According to r2SCAN, Cu<sub>2</sub>InAlO<sub>4</sub> (C2/m, no. 12) (biaxially strained by +0.5% in the (001) plane) has a strain energy E<sub>s</sub> of 0.570 meV/atom and a mean biaxial stress (tension positive) of 1.550 GPa.
At the MACE-MPA-0 (machine-learned potential) level, antiperovskite MgCo<sub>3</sub>C shows a modulus of rigidity (Hill average) of 79.37 GPa, a Young's modulus E in the Hill approximation of 205.5 GPa, a stiffness matrix element C11 of 301.4 GPa, a stiffness matrix element C12 of 99.39 GPa, a stiffness matrix element C44 of 67.49 GPa and a ν<sub>VRH</sub> of 0.295.
At the r2SCAN+SOC level, GaAlC (F-43m, no. 216) shows an E<sub>f</sub> of 1.03 eV atom⁻¹.
At the PBEsol level, In<sub>2</sub>GaP<sub>3</sub> (Imm2, no. 44) (ε_[010] = +0.8%, uniaxial) (remark: without LO-TO splitting) shows a highest Γ-point phonon frequency of 357 1/cm.
According to PBE, InGa<sub>3</sub>N<sub>4</sub> (P3m1, no. 156) has a bulk modulus K of 154 GPa.
According to r2SCAN, Pb<sub>6</sub>S<sub>5</sub>Se (C2/m, no. 12) has a theoretical VBM–CBM gap of 0.68 eV.
According to r2SCAN, AlB2-type TaB<sub>2</sub> (P6/mmm, no. 191) has a softest optical mode frequency at q = 0 (negative if unstable) of 406.1 1/cm.
According to LDA, Au<sub>2</sub>Cl<sub>3</sub> (R-3c, no. 167) has a density ρ of 7.764 g/cm³, a mean NN distance of 2.568 angstrom, an a-axis lattice constant of 6.614 angstrom, a c-axis lattice parameter of 16.95 angstrom and a mean distance between the gold site and the 6 closest atoms of 2.619 angstrom.
According to PBE+U, Sr<sub>3</sub>Fe<sub>2</sub>TeO<sub>9</sub> (P-3m1, no. 164) has a total magnetic moment per atom of 0.00 μB per atom.
At the r2SCAN level, LaCo7O12 (Im-3) shows a total magnetic moment per atom of 0.10 μB per atom.
According to PET-OMAD-S+D3(BJ) (machine-learned potential), InGaTe<sub>2</sub> (P-6m2, no. 187) has an E<sub>f</sub> of -0.22 eV atom⁻¹.
At the HSE06@PBE level, NaAu3S2 (Fd-3m) shows a theoretical VBM–CBM gap of 0.89 eV.
At the MACE-MPA-0 (machine-learned potential) level, MnFeSb<sub>2</sub>O<sub>6</sub> (Cm, no. 8) (remark: doubtful: it relaxed to a cell whose proportions differ from the given one's by over 8%) shows a V/N of 13.9 Å^3/atom.
At the PBE level, a sheet of BiSbSTe2 (+1.5% biaxial strain in its plane) (remark: doubtful) shows an electron affinity of 4.53 eV.
At the PBE level, CuTaCo<sub>2</sub> (P4/mmm, no. 123) (in the TiTaCo<sub>2</sub> lattice) shows a total magnetic moment per atom of 0.14 μB per atom.
At the PBE+D3 level, GaAlN<sub>2</sub> (P3m1, no. 156) (P3m1-ordered, unlike-pair fraction 50%) (remark: doubtful: it includes the strain energy of another functional's geometry) shows an E − E(P3m1 order, 33% unlike pairs) of 0.803 meV/atom.
At the PBE level, CuPt-ordered InGaSb<sub>2</sub> (ε_[0001] = +2.4%, uniaxial) shows an a-axis lattice constant of 4.525 angstrom, a c-axis lattice parameter of 22.84 angstrom, a density ρ of 5.264 g/cm³, a mean NN distance of 2.762 angstrom, a d<sub>min</sub>(In–first shell) of 2.833 angstrom and a distance from In to its farthest first-shell neighbor of 2.908 angstrom.
At the CHGNet 0.3.0 (machine-learned potential) level, Sn3SSeTe (I4mm) (-1% biaxial strain in the (100) plane) shows a V/N of 29.0 Å^3/atom.
At the PW91 level, PtNiSi2 (Pmc21) shows a theoretical VBM–CBM gap of 0.00 eV.
At the PBE level, Ir2Pd2GeSi (P3m1) (+1% biaxial strain in the (10-10) plane) shows a density of states N(E) averaged over approximately E<sub>F</sub> ± 0.2 eV of 0.549 states/eV per atom, a strain energy E<sub>s</sub> of 1.333 meV/atom and a mean biaxial stress (tension positive) of 1.459 GPa.
At the PBE level, BaSrRu2O6 (Pmma) (Pmma order with 33% unlike pairs) (remark: doubtful: it includes the strain energy of another functional's geometry) shows an energy relative to the ordered Imm2 structure of -3.513 meV/atom.
At the PBE level, Ti<sub>3</sub>Co<sub>3</sub>GeSi<sub>2</sub> (P-62m, no. 189) (biaxially strained by -1.6% in the (0001) plane) shows an a-axis lattice constant of 5.953 angstrom, a c-axis lattice parameter of 3.833 angstrom, a density ρ of 6.341 g/cm³, a mean NN distance of 2.403 angstrom, a d<sub>min</sub>(Ge–first shell) of 2.414 angstrom and a distance from Ge to its farthest first-shell neighbor of 2.656 angstrom.
At the PW91 level, Cs<sub>2</sub>InSbBrCl<sub>5</sub> (I4mm, no. 107) shows a theoretical direct gap E<sub>g</sub>,dir of 0.938 eV.
At the PBE0@PBE level, RbLaF<sub>4</sub> (R-3m, no. 166) (under biaxial strain of +1.6% in the (0001) plane, other dimensions fixed) shows a theoretical direct gap E<sub>g</sub>,dir of 9.670 eV.